{"formula": "amorphous In-Ga-Zn oxide (In:Ga:Zn = 4:2:3)", "case": "O atom (bonded to 2 In and 1 Ga; 3.76 Å from the defect) at an O vacancy with one H 2.7 Å away (charge -1; as H on metal; the missing O was bonded to 1 In, 1 Ga and 1 Zn; the metals nearest to the vacant site are Zn at 1.8 Å, In at 1.8 Å, In at 2.8 Å, In at 2.9 Å and Ga at 3.1 Å)", "xc": "r2SCAN", "remark": "such values missed their lab check; a learned potential made the glass; metals trap two of the electrons, and in HSE06 such forms are almost never as stable as charge +1", "¹⁷O quadrupole coupling C_Q (eQV_zz/h) [MHz]": 6.13, "η (EFG)": 0.45}
{"formula": "α-quartz SiO2 (10-10) slab, vicinal silanol coverage 7.6 nm⁻²", "case": "etch step (*O)3SiF + HF(g) + NH3(g) → (*O)2SiF2 + *OH + NH3(g) (HF breaking the Si-O back bond, with NH3 as the proton's relay), in-plane cell area of 1.31 nm²", "xc": "rev-vdW-DF2//r2SCAN+rVV10", "remark": "not checked against measurements; the reference surface relaxed to a lower form", "ΣE(isolated products) − ΣE(isolated reactants) [eV]": 0.21, "reaction energy ΔE at the most favourable site found (isolated reactants to isolated products) [eV]": -0.30, "energy of the adsorbed products relative to the separated reactants [eV]": -0.16}
{"formula": "ferroelectric orthorhombic hafnia", "case": "V_O-Si_Hf associate, charge -1, spin 1/2, on the O site with 3 Hf at a mean 2.10 Å, about C1 symmetry, nucleus: O with 1 Si at 1.75 Å and 2 Hf at 2.08 to 2.24 Å, 1.75 Å from the atom with the most spin", "xc": "PBEsol on HSE06 geometries", "remark": "the electron may be partly the host's own; the sign means little, as η is near 1", "e²qQ/h for ¹⁷O [MHz]": -2.72}
{"formula": "the aqueous cleavage of the Si-N bond of Si(CH3)2(NH2)-NHSiH3 (a cluster model of SiCN) by HF2⁻ with NH4⁺", "case": "3 further explicit waters, etchant at 1 mol/L, its parts already together, associative path", "xc": "PBE0-D3(BJ)/SMD//B3LYP-D4", "remark": "this method missed its lab check; probably overstates the barrier, as another protonated group would leave first; ωB97M-V's Si-N barriers are far below those from measured etch rates", "activation free energy at 25 °C (largest rise from the reactants or any earlier minimum) [kJ mol⁻¹]": 32.9, "base-10 logarithm of the per-bond Eyring rate in s⁻¹ at 25 °C and a pre-associated etchant concentration of 1 mol L⁻¹": 7.0}